Calculated properties

* gas-phase ion-pair formation e⁻ + SnCl3(OEt) → SnCl2(OEt)⁺ + Cl⁻ + e⁻: CCSD(T)//ωB97X-D3(BJ) (remark: not checked against measurements) thermodynamic threshold (T = 0 K) 8.27 eV
* the gas-phase dissociative electron attachment e⁻ + FeCpMe(CO)2 → FeCp(CO)2 + CH3⁻: B2GP-PLYP-D3(BJ)//ωB97X-D3(BJ) (remark: not checked against measurements; spin-contaminated) thermodynamic threshold (T = 0 K) 2.14 eV
* gas-phase ion-pair formation e⁻ + GaMe(Me-amd) → GaMe⁺ + Me-amd⁻ + e⁻, Me-amd: N,N'-dimethylacetamidinato: CCSD(T)//ωB97X-D3(BJ) (remark: not checked against measurements) thermodynamic threshold (T = 0 K) 8.46 eV
* the gas-phase dissociative ionization e⁻ + LaCl2(OEt) → LaCl(OEt)⁺ + Cl + 2 e⁻: ωB97M-V//ωB97X-D3(BJ) (remark: not checked against measurements) thermodynamic threshold (T = 0 K) 10.58 eV
* gas-phase ion-pair formation e⁻ + CuF(hfac) → CuF⁺ + hfac⁻ + e⁻, hfac: hexafluoroacetylacetonato: r2SCAN-D4//ωB97X-D3(BJ) (remark: not checked against measurements) thermodynamic threshold (T = 0 K) 9.96 eV
* gas-phase ion-pair formation e⁻ + W(CO)4(py) → W(CO)3(py)⁻ + CO⁺ + e⁻, py: pyridine: PBE0-D3(BJ)//ωB97X-D3(BJ) (remark: not checked against measurements) thermodynamic threshold (T = 0 K) 14.09 eV
* gas-phase ion-pair formation e⁻ + BMe2(dmp) → BMe2⁻ + dmp⁺ (rearranged) + e⁻, dmp: 3-dimethylaminopropyl: r2SCAN-D4//ωB97X-D3(BJ) (remark: not checked against measurements) thermodynamic threshold (T = 0 K) 9.76 eV
* the gas-phase ion-pair formation e⁻ + MoO2Cl2(thf) → MoO2Cl(thf)⁺ + Cl⁻ + e⁻, thf: tetrahydrofuran: PBE0-D3(BJ)//ωB97X-D3(BJ) (remark: not checked against measurements) thermodynamic threshold (T = 0 K) 6.80 eV